First-principles data

Task: estimate the HSE result for Sr substituting for W in wolframite-type MgWO4 in P2/c (1 in 8) (remark: doubtful: two programs disagree under PBEsol).
Answer: substitution energy 8.78 eV

Q: What does PET-OMat-S (machine-learned potential) give for carbon-site nitrogen (NC) (site 2 of 3) in tetragonal NbSi<sub>4</sub>C<sub>5</sub> in I-4m2 (1/25 substitution)?
A: The substitution energy is -1.25 eV.